First-principles data

Task: estimate the PBEsol+DMFT result for HfW2TiO8 [Imm2].
Answer: maximum long-time d-shell magnetic moment in the paramagnetic phase 0.136 μB, largest unscreened (instantaneous) d-shell local moment 1.229 μB and quasi-particle mass in units of the bare band mass 1.050

Q: What does r²SCAN give for the (010) face of Fe₂O₇P₂ [No. 12] (11.9 Å thin film) (remark: doubtful: the cells may differ in a second way, such as a distortion that only some of them made, so their differences needn't come from the stated change)?
A: The surface energy per unit area is 0.36 J m-2.

Task: estimate the PBEsol result for the Cu-Pd-Au-Sn compound Cu₄Pd₂AuSn [No. 38].
Answer: calculated bandgap 0.00 eV

Q: What does PBEsol give for yttrium ruthenium bismuth antimonide (Y₆Ru₈BiSb) [No. 10]?
A: The density of electronic states g(E) within roughly 0.4 eV on either side of the Fermi level is 0.626 states/eV per atom and the enthalpy of mixing ΔH_mix from the R-3m end members Y₃Ru₄Sb and Y₃Ru₄Bi is 0.143 meV/atom.

Task: estimate the HSE06 result for Pt2Si [I4/mmm].
Answer: calculated bandgap 0.00 eV

Task: estimate the r²SCAN+rVV10 result for a neutral S monovacancy (site 1 of 3) in ordered WS₁.₅Se₀.₅ [No. 44] (24-atom host supercell, chemical potentials taken from the elemental phases).
Answer: E_form 3.69 eV

Task: estimate the r²SCAN result for Si-site Al (4-fold site) in lanthanum copper zinc silicide (La₂Cu₄ZnSi₃) [No. 21] (1-in-9 replacement).
Answer: density of electronic states g(E) within roughly 0.4 eV on either side of the Fermi level 0.414 states/eV per atom

Q: What does PBEsol+DMFT give for Hf₂S₄Se₂V [No. 12]?
A: The maximum long-time d-shell magnetic moment in the paramagnetic phase is 1.152 μB, the largest unscreened (instantaneous) d-shell local moment is 1.935 μB and the quasi-particle mass in units of the bare band mass is 2.378.

Task: estimate the r²SCAN result for Cs₂K₂Na₄Se₃Te [No. 6].
Answer: enthalpy of mixing ΔH_mix from the P21/m end members CsKNa₂Te₂ and CsKNa₂Se₂ 11.83 meV/atom

Q: What does r²SCAN+SOC give for Zn-site Mg (next to 12 Zn) in Pd-Zn compound PdZn₇ [No. 225] (1-in-28 replacement) (remark: doubtful: it includes the strain energy of another functional's geometry)?
A: The substitution energy E_sub is 0.03 eV.

Task: estimate the HSE06 result for the (110) face of Mg-Sc-Co compound MgSc₂Co [No. 123] (8.8 Å thin film).
Answer: net magnetization 0.00 μ_B/atom

Q: What does HSEsol give for the (100) face of BaLi₂SiTe₄ [No. 121] (3.7 Å thin film)?
A: The calculated lowest direct band-gap energy E_dir is 2.379 eV.

Q: What does r²SCAN give for the (100) face of palladium silicide (Pd₂Si) [No. 129] (9.3 Å thin film)?
A: The E_vac − E_F is 4.66 eV.
In experiments on Pd2Si (P-62m), the work function is 5.1 eV.

Q: What does PBEsol give for In-site Pb (site 2 of 3) in Cu-In-Sn compound Cu₄In₃Sn [No. 25] (1-in-12 replacement)?
A: The density of electronic states g(E) within roughly 0.4 eV on either side of the Fermi level is 0.317 states/eV per atom.

Task: estimate the HSE06 result for a neutral Al-on-In antisite (site 2 of 2) in In6AlSb7 [R3] (42-atom cell, from the pure elements) (remark: doubtful: it includes the strain energy of another functional's geometry).
Answer: E_form -0.03 eV

Task: estimate the r²SCAN result for hafnium antimonide (HfSb₃) [No. 63].
Answer: average volume per atom 24.7 A^3/atom

Q: What does PBEsol give for the Nb-V-Mo-Al compound NbVMoAl [No. 40]?
A: The formation energy from the elements is -0.16 eV per atom.

Task: estimate the MS-PBEl result for the In-Au-Cu-Bi compound InAuCuBi [No. 156] (remark: doubtful: it includes the strain energy of another functional's geometry).
Answer: formation energy from the elements -0.09 eV per atom

Q: What does r²SCAN give for Cu-site Mn in Ti-Co-Pt-Cu compound TiCoPtCu [No. 47] (1-in-8 replacement)?
A: The density of electronic states g(E) within roughly 0.4 eV on either side of the Fermi level is 0.489 states/eV per atom, the electron spin polarization in an energy window around E_F is -26.29 %, the total magnetization of the cell is 3.857 μB and the highest spin magnetic moment among all atomic sites is 3.455 μB.

Task: estimate the WC result for O-site Ge (site 4 of 5) in pseudowollastonite-type O₃SiSr (1-in-18 replacement) (remark: doubtful).
Answer: calculated largest spacing between adjacent energy levels near the Fermi level 1.262 eV

Task: estimate the PBEsol result for the (110) face of Cr-Mn-Ni compound CrMn₂Ni [No. 123] (4.1 Å thin film) (remark: doubtful).
Answer: density of electronic states g(E) within roughly 0.2 eV on either side of the Fermi level 0.810 states/eV per atom, electron spin polarization in an energy window around E_F -29.30 % and highest spin magnetic moment among all atomic sites 2.996 μB

Task: estimate the HSE06+D3(BJ) result for a sheet of Mo4ReS8Se2 [Cm] (1 layer).
Answer: calculated bandgap 0.00 eV

Q: What does PBEsol give for Mg-site Cu (10-fold site) in Mg-Y-Pt compound Mg₅YPt [No. 63] (1-in-30 replacement)?
A: The density of electronic states g(E) within roughly 0.4 eV on either side of the Fermi level is 0.478 states/eV per atom.

Q: What does PBEsol give for a (110) film of CuAu5Sn4 (about 12 Å thick, with Ag for the outermost Sn)?
A: The density of electronic states g(E) within roughly 0.2 eV on either side of the Fermi level is 0.407 states/eV per atom.